DFT results

rev-vdW-DF2 run on Co(Me-amd)2 adsorbed on Si-terminated CoSi2(111) precovered with 6.1 Co per nm², 1.49 nm² cell, Me-amd: N,N'-dimethylacetamidinate finished: minimum Co-Co bond length between adsorbate and surface = 2.44 Å, d_min(Co–Si), adsorbate Co to surface Si = 2.48 Å, d_min(N–Co), adsorbate N to surface Co = 1.94 Å, d_min(C–Co), adsorbate C to surface Co = 2.04 Å, maximum Co-N bond length within the adsorbate = 2.02 Å, maximum C-N bond length within the adsorbate = 1.48 Å